formula  symmetry  case  functional  remark  E_f [eV]
tetragonal Ta5W3  P4/mmm, #123  neutral antisite W on the Ta sublattice (site 2 of 3), 32-atom supercell, Ta-rich conditions  PET-OMat-S (machine-learned potential)  -  0.11
rhombohedral Mn2CrGeS6  R3, #146  neutral Mn vacancy defect (site 1 of 2), 30-atom cell, μi = μi(pure element)  HSE06  doubtful: it includes the strain energy of another functional's geometry  2.76
rhombohedral Ca3La2  R-3m, #166  neutral Ca interstitial, 35-atom supercell, Ca-rich conditions  PBEsol  -  1.92
tetragonal WPt6Zn  P4/mmm, #123  neutral antisite Pt on the Zn sublattice, 32-atom cell, μi = μi(pure element)  PBEsol  -  1.56